DFT results

- InCu2Ga (P4/mmm, #123): PET-OMAD-S (machine-learned potential) (remark: doubtful: the cell and its end members may not have kept one structure) energy of mixing from In3Ga and Cu3Ga in the Pm-3m structure 139.6 meV/atom